Crystal	Symmetry	Case	Theory	Near-Fermi-level density of states (DOS, window half-width ≈ 0.4 eV) [states/eV per atom]
dinickel boride	Pnma, #62	neutral O interstitial, 24-atom supercell	PBEsol	0.492
Ba3Pd2Ag7	C2/m	neutral Ag interstitial, 36-atom cell	LDA	0.445
YAuAl	Pnma, #62	-	r²SCAN+SOC	0.473
Ca2Ir3O8	R-3m	Ag substituting for Ca, 1 in 4	PBEsol	0.610